First-principles data

| Crystal | Symmetry | Case | Functional | Remark | Result |
|---|---|---|---|---|---|
| WMoGa2O8F2 | P-4m2, no. 115 | - | PET-OMat-S+D3(BJ) (machine-learned potential) | - | volume 13.4 Å³ per atom |
| NiRh2MgC | P4/mmm, no. 123 | - | DFT (LDA) | - | formation energy -0.27 eV per atom |
| SnZnS2 | R3m | +1.5% biaxial strain in the (0001) plane, other dimensions held | LC-ωPBE | - | calculated band gap 5.88 eV |
| GaTlMg6N | F-43m, no. 216 | - | DFT-PBEsol | - | calculated band gap 0.00 eV |
| Li3Au | Pm-3m, no. 221 | - | DFT (r2SCAN) | doubtful | mean Fermi velocity 7.391 10⁵ m/s |
| RuHfZr | I4mm, no. 107 | - | DFT-PBEsol | - | elastic constant C13 104.2 GPa; elastic constant C33 223.5 GPa; elastic constant C44 71.33 GPa; Drude plasma energy (mean over directions) 4.560 eV; Drude plasma energy (in the basal plane) 5.110 eV; Drude plasma energy (along c) 3.189 eV |
| silver tetrachloroaluminate | I-4, no. 82 | - | DFT-PBEsol | doubtful: two programs disagree under PBEsol | hole mass (harmonic mean over directions) 3.491 m_e |
| RuWHfC | P-6m2, no. 187 | - | hybrid DFT (HSE06) | - | volume 13.7 Å³ per atom |